Computed values

formula & space group & system & theory & calculated energy band gap [eV] \\
\hline
ordered In0.25Ga0.75S & P3m1 & with the lattice vectors of InGa3Se4 & HSE06@PBE & 1.34 \\